First-principles data

Q: What does RPBE ΔSCF on r2SCAN+rVV10 geometries give for an O atom (bonded to H and Si, and to Cu of the surface) of intact adsorbed SiMe3(OH) on bare (111)-oriented copper surface (at a coverage of 1.14/nm²) (remark: not checked against measurements)?
A: The core-level O 1s binding-energy shift (relative to O bonded to H and Si in gaseous SiMe3(OH), after adding the adsorbate-free surface's work function) is -1.09 eV.

Q: What does HSE06 ΔSCF give for an O atom (bonded to 2 Al at 1.85 to 1.94 Å, 1 Hf at 2.32 Å and 1 Zr at 2.34 Å; 2.4 Å from the defect's centre; 0.3 Å into the amorphous Al2O3 from the interface) at an O vacancy (charge -1; spin moment 1 μB; at the interface) in a stack of amorphous Al$_{2}$O$_{3}$ with an orthorhombic Hf$_{0.5}$Zr$_{0.5}$O$_{2}$(100) overlayer (remark: atoms' shifts narrowly missed their lab check; one small model of the interface; the alloy is an ordered stand-in; the mean of any spin-split line; includes this model's interface dipole)?
A: The O 1s CLS referenced to the mean line inside the orthorhombic Hf$_{0.5}$Zr$_{0.5}$O$_{2}$ without the defect is 0.02 eV.

Q: What does PBEsol ΔSCF on HSE06 geometries give for an O atom (bonded to 3 Al at 1.78 to 1.95 Å and 1 Zn at 2.01 Å; 1.1 Å into the amorphous Al2O3 from the interface) in a stack of amorphous Al2O3 on amorphous InGa3Zn2O8 (remark: atoms' shifts narrowly missed their lab check; one small model of the interface)?
A: The O 1s core-electron binding energy shift (ΔCEBE), with the a-Al$_{2}$O$_{3}$ interior average set to zero is 0.43 eV, the O 1s binding energy shift without final-state screening, measured from the average line inside the amorphous Al$_{2}$O$_{3}$ is 0.62 eV and the O 1s final-state shift vs. the mean BE inside the a-Al$_{2}$O$_{3}$ layer is -0.19 eV.

Q: What does r2SCAN ΔSCF give for an O atom (neighbours Ga at 1.85 Å (which has 4 O), Zn at 1.94 Å (4 O), In at 2.24 Å (5 O); 2.51 Å from the defect) at an O vacancy with one H 2.8 Å away (charge -1; as H on metal; the missing O was bonded to 4 In; the metals nearest to the vacant site are In at 1.7 Å, In at 2.0 Å, In at 2.2 Å, In at 2.4 Å and Ga at 3.4 Å) in In-Ga-Zn oxide (amorphous, 3:2:1 metal atomic ratio) (remark: not checked against measurements; a learned potential made the glass; it may ionize in a larger cell; metals trap two of the electrons, and in HSE06 such forms are almost never as stable as charge +1; without the cell's charged background, about 0.2 eV higher per unit of positive charge)?
A: The oxygen 1s core-level binding energy minus its mean value in the film without defects is -0.46 eV.

Q: What does HSE06 ΔSCF on r2SCAN geometries give for an O atom (of a hydroxyl; neighbours Ga at 2.03 Å (which has 4 O), Ga at 2.10 Å (5 O), Zn at 2.36 Å (5 O); H at 0.981 Å; 0.98 Å from the defect) at interstitial H (charge +1; as a hydroxyl; nearest metals Ga at 2.4 Å, Ga at 2.4 Å, Ga at 2.5 Å, Ga at 2.9 Å and Zn at 3.1 Å) in non-crystalline Ga-Zn oxide of metal composition Ga:Zn = 5:1 (remark: a learned potential made the glass; without the cell's charged background, about 0.2 eV higher per unit of positive charge)?
A: The oxygen 1s core-level binding energy minus its mean value in the film without defects is 1.37 eV.

Q: What does LAK ΔSCF on r2SCAN geometries give for an O atom (neighbours Ga at 1.84 Å (which has 4 O), Zn at 1.90 Å (3 O), Zn at 1.95 Å (4 O); 2.86 Å from the defect) at an O vacancy (charge 0; the missing O was bonded to 4 Zn; nearest metals Zn at 1.6 Å, Zn at 1.7 Å, Zn at 1.7 Å, Zn at 2.0 Å and Zn at 3.1 Å) in amorphous Ga-Zn oxide (Ga:Zn = 1:5) (remark: not checked against measurements; a learned potential made the glass)?
A: The oxygen 1s core-level binding energy minus its mean value in the film without defects is -0.12 eV.

Q: What does r2SCAN ΔSCF give for an O atom (neighbours Zn at 1.99 Å (which has 4 O), Zn at 2.02 Å (4 O), Zn at 2.02 Å (4 O), In at 2.21 Å (5 O); 2.44 Å from the defect) at an O vacancy (charge +2; the missing O was bonded to 2 In and 2 Zn; nearest metals Zn at 2.0 Å, In at 2.4 Å, Zn at 2.6 Å, In at 2.9 Å and Zn at 3.3 Å) in non-crystalline In-Zn oxide of metal composition In:Zn = 1:5 (remark: not checked against measurements; a learned potential made the glass; without the cell's charged background, about 0.2 eV higher per unit of positive charge)?
A: The oxygen 1s core-level binding energy minus its mean value in the film without defects is 0.19 eV.

Task: estimate the r2SCAN ΔSCF on HSE06 geometries result for an O atom (bonded to 3 Al at 1.78 to 1.85 Å; 3.5 Å from the defect's centre; 1.4 Å into the amorphous Al2O3 from the interface at the N face (000-1) of GaN) at an N dangling bond (backed by three Ga) with O in place of the N (charge 0; 1.2 Å into the GaN from the interface at the N face (000-1) of GaN) in a stack of Al$_{2}$O$_{3}$ layer on the (0001) surface of GaN (remark: atoms' shifts narrowly missed their lab check; one small model of the interface; the glass has partly ordered).
Answer: O 1s chemical shift from the average binding energy in the bulk-like region of the amorphous Al$_{2}$O$_{3}$ in the absence of the defect 0.66 eV

Q: What does r2SCAN ΔSCF on r2SCAN+rVV10 geometries give for an O atom (bonded to C, and to Hf of the surface) of intact adsorbed EtCOOH on HfO$_{2}$($\bar{1}$11) (monoclinic, clean surface) (at a coverage of 0.76/nm²) (remark: not checked against measurements; at best metastable, as a reacted form is lower; a bond of the surface opens)?
A: The O 1s BE shift from gas-phase EtCO2H O bonded to C is -1.64 eV, the initial-state part of the O 1s shift (relative to O bonded to C in gaseous EtCOOH) is 0.25 eV and the final-state (screening) part of the O 1s shift (relative to O bonded to C in gaseous EtCOOH) is -1.89 eV.

Task: estimate the HSE06 ΔSCF on r2SCAN geometries result for an O atom (neighbours Ga at 1.80 Å (which has 4 O), Ga at 1.89 Å (3 O), Zn at 1.95 Å (5 O); 3.0 Å from the defect) at an O vacancy with one H 3.2 Å away (charge -1; as H on metal; the missing O was bonded to 1 In, 1 Ga and 2 Zn; the metals nearest to the vacant site are Ga at 1.5 Å, In at 1.9 Å, Zn at 2.2 Å, In at 3.0 Å and In at 3.6 Å) in In-Ga-Zn oxide (amorphous, 2:1:2 metal atomic ratio) (remark: not checked against measurements; a learned potential made the glass; metals trap two of the electrons, and in HSE06 such forms are almost never as stable as charge +1; without the cell's charged background, about 0.2 eV higher per unit of positive charge).
Answer: oxygen 1s core-level binding energy minus its mean value in the film without defects -0.12 eV

Task: estimate the HSE06 ΔSCF result for an O atom (bonded to 3 Si at 1.78 to 1.90 Å; 2.3 Å from the defect's centre; 1.8 Å into the amorphous SiO2 from the Si0.75Ge0.25/SiO2 interface at the channel's upper face) at a Si dangling bond (backed by one Ge, one O and one Si) with added O (charge +1; 0.2 Å into the Si0.75Ge0.25 from the Si0.75Ge0.25/SiO2 interface at the channel's upper face) in a stack of HfO$_{2}$/SiO$_{2}$ gate stack on Si$_{0.75}$Ge$_{0.25}$(001) biaxially strained to Si (remark: atoms' shifts narrowly missed their lab check; one small model of the interface; the alloy is an ordered stand-in; the defect has rebonded away from its first site).
Answer: O 1s core-level shift (CLS) referenced to the same atom in the defect-free cell 1.83 eV

Task: estimate the PBEsol ΔSCF on r2SCAN+rVV10 geometries result for an O atom (in ClMoO2; bonded to Mo, and to Zr of the surface; O-Mo 1.77 Å, O-surface Zr 2.20 Å) of reacted MoO2Cl2 (split into ClMoO2 (on O and Zr) and Cl (on Zr)) on ZrO$_{2}$(001) (monoclinic, clean surface) (at a coverage of 0.93/nm²) (remark: not checked against measurements; the surface is metastable, as it has a lower form; other products may be lower).
Answer: ΔBE(O 1s) vs. O bonded to Mo in MoO$_{2}$Cl$_{2}$(g) -2.19 eV

Q: What does HSE06 ΔSCF on r2SCAN geometries give for a hydroxyl's O at interstitial H (charge -1; with two electrons trapped on metals) in amorphous InGaZnO$_{4}$ with a low mass density of 4.75 g cm⁻³ (remark: a learned potential made the glass; without the cell's charged background, about 0.2 eV higher per unit of positive charge; some sites may ionize in a larger cell; some sites aren't minima in HSE06; some sites include a lasting rearrangement of the glass; most sites are probably less stable than at charge +1)?
A: The chemical shift of the O 1s binding energy with respect to its average in the defect-free film, averaged over the 7 O atoms bound to 1 In and 1 Zn is 0.60 eV and the chemical shift of the O 1s binding energy with respect to its average in the defect-free film, averaged over the 4 O atoms bound to 1 In and 2 Zn is 1.56 eV.

Task: estimate the PBEsol ΔSCF on HSE06 geometries result for an O atom (bonded to 1 Al at 1.86 Å and 2 Ge at 1.91 to 1.93 Å; 4.2 Å from the defect's centre; 0.6 Å into the amorphous Al2O3 from the interface) at a Ge dangling bond (backed by three Ge) with N in place of the Ge (charge -2; 1.2 Å into the Ge from the interface) in a stack of Al$_{2}$O$_{3}$ layer on the (001) surface of germanium (remark: atoms' shifts narrowly missed their lab check; one small model of the interface).
Answer: O 1s chemical shift from the average binding energy in the bulk-like region of the amorphous Al$_{2}$O$_{3}$ in the absence of the defect 0.21 eV, initial-state (IS) core-level shift ΔE$_{IS}$ of O 1s, with the mean binding energy inside the defect-free amorphous Al$_{2}$O$_{3}$ taken as zero 1.63 eV and final-state relaxation component of the oxygen 1s photoemission shift from the average line inside the amorphous Al$_{2}$O$_{3}$ before the defect is introduced -1.42 eV

Q: What does HSE06 ΔSCF on r2SCAN geometries give for an O atom (of a hydroxyl; neighbours Ga at 1.94 Å (which has 5 O), Ga at 2.03 Å (6 O), Zn at 2.10 Å (4 O); H at 0.973 Å; 0.97 Å from the defect) at interstitial H (charge +1; as a hydroxyl; nearest metals Ga at 2.5 Å, Zn at 2.6 Å, Zn at 2.7 Å, Ga at 2.8 Å and Zn at 3.0 Å) in non-crystalline Ga-Zn oxide of metal composition Ga:Zn = 1:2 (remark: a learned potential made the glass; includes a lasting rearrangement of the glass; without the cell's charged background, about 0.2 eV higher per unit of positive charge)?
A: The oxygen 1s core-level binding energy minus its mean value in the film without defects is 1.76 eV.

Task: estimate the r2SCAN ΔSCF on HSE06+D3(BJ) geometries result for an O atom (bonded to 1 O at 1.44 Å and 1 Hf at 2.02 Å with an angle of 107°; 0.0 Å from the defect's centre; 2.5 Å into the amorphous HfO2 from the interface) at an O dangling bond (backed by one Hf) (charge +1; 2.5 Å into the amorphous HfO2 from the interface) in a stack of amorphous HfO$_{2}$ on single-layer WS$_{2}$ (remark: atoms' shifts narrowly missed their lab check; one small model of the interface; atoms move off their sites).
Answer: O 1s core-level shift (CLS) referenced to the same atom in the defect-free cell 1.58 eV

Task: estimate the LAK ΔSCF on r2SCAN geometries result for an O atom (neighbours In at 2.16 Å (which has 5 O), In at 2.16 Å (6 O), In at 2.22 Å (5 O), In at 2.41 Å (6 O); 2.7 Å from the defect) at interstitial H (charge -1; as H on metal; nearest metals In at 1.9 Å, In at 1.9 Å, In at 2.5 Å, In at 3.1 Å and In at 3.4 Å) in non-crystalline In-Zn oxide of metal composition In:Zn = 2:1 (remark: not checked against measurements; a learned potential made the glass; the structure isn't a minimum in HSE06; usually not the lowest form at this charge; includes a lasting rearrangement of the glass; without the cell's charged background, about 0.2 eV higher per unit of positive charge).
Answer: oxygen 1s core-level binding energy minus its mean value in the film without defects -0.49 eV

Task: estimate the r2SCAN ΔSCF on HSE06 geometries result for an O atom (bonded to 1 H at 0.96 Å, 1 Zn at 2.14 Å and 2 Hf at 2.15 to 2.76 Å; bonded to the added H; 1.0 Å into the amorphous HfO2 from the interface) at interstitial H (charge +1; 0.2 Å into the amorphous HfO2 from the interface) in a stack of amorphous HfO2 on amorphous In3GaZn2O8 (remark: atoms' shifts narrowly missed their lab check; one small model of the interface).
Answer: O 1s chemical shift from the average binding energy in the bulk-like region of the amorphous HfO$_{2}$ in the absence of the defect 1.91 eV

Task: estimate the HSE06 ΔSCF result for an O atom (bonded to 3 Hf at 1.97 to 2.26 Å; 5.0 Å from the defect's centre; 2.0 Å into the monoclinic HfO2 from the interface) at a regular Si atom (as a self-trapping site) (charge -2; 1.4 Å into the amorphous SiO2 from the interface) in a stack of m-HfO$_{2}$(001)/a-SiO$_{2}$ heterostructure (remark: atoms' shifts narrowly missed their lab check; one small model of the interface; atoms move off their sites).
Answer: O 1s core-level shift (CLS) referenced to the same atom in the defect-free cell -1.77 eV

Task: estimate the PBEsol ΔSCF on r2SCAN+rVV10 geometries result for an O atom (in C2H5O; bonded to C, and to C of the surface) of reacted EtOH (split into C2H5O (on C) and H (on C)) on clean diamond(100) in the symmetric-dimer (2×1) structure (at a coverage of 0.99/nm²) (remark: not checked against measurements; other products may be lower).
Answer: O 1s XPS binding-energy shift relative to O bonded to H and C in gaseous ethanol -0.84 eV

Q: What does PBEsol ΔSCF on r2SCAN+rVV10 geometries give for an O atom (in HO2; bonded to H and O) of reacted O2 (turned into HO2 (with H from the slab, on C)) on 4H-SiC(000$\bar{1}$):H (one H on every first-layer C) (at a coverage of 1.02/nm²) (remark: not checked against measurements; other products may be lower; less sure, as electrons probably drifted into a level that the hole pulls down)?
A: The O 1s core-level shift with respect to O bound to 2 H atoms in gaseous H$_{2}$O is -3.87 eV.

Task: estimate the HSE06 ΔSCF result for an O atom (bonded to 1 Si at 1.59 Å and 1 Ga at 1.81 Å with an angle of 125°; 4.3 Å from the defect's centre; 1.0 Å into the amorphous SiO2 from the interface at the Ga face (0001) of GaN) at an N vacancy with added O (charge -1; 1.4 Å into the GaN from the interface at the Ga face (0001) of GaN) in a stack of SiO$_{2}$ on the polar planes of GaN (remark: atoms' shifts narrowly missed their lab check; one small model of the interface).
Answer: O 1s chemical shift from the average binding energy in the bulk-like region of the amorphous SiO$_{2}$ in the absence of the defect -2.13 eV

Task: estimate the PBEsol ΔSCF on r2SCAN geometries result for Hf at the Al position ($\mathrm{Hf_{Al}}$) in rhombohedral lanthanum aluminate (R$\bar{3}$c) (charge +1, atom: O with 1 Al at 1.85 Å, 1 Hf at 2.02 Å and 4 La at 2.53 to 3.01 Å, 2.0 Å from the defect) (remark: such values missed their lab check).
Answer: O 1s BE shift vs. pristine crystal 0.38 eV

Task: estimate the PBEsol ΔSCF on r2SCAN geometries result for Al on Hf's site next to Y on Hf's site in HfZrO4 (Pc) (polar orthorhombic phase, Hf and Zr in alternate (001) planes, charge -2, atom: O with 1 Al at 2.00 Å, 2 Zr at 2.08 to 2.22 Å and 1 Y at 2.45 Å, 2.0 Å from the defect) (remark: such values missed their lab check).
Answer: O 1s binding energy shift with respect to the corresponding site in the pristine bulk -0.68 eV and O 1s core-level shift with respect to the site-averaged pristine bulk value -0.45 eV